NbTaMo4 (No. 65); HSE06; cell volume per atom: 16.1 Å³ per atom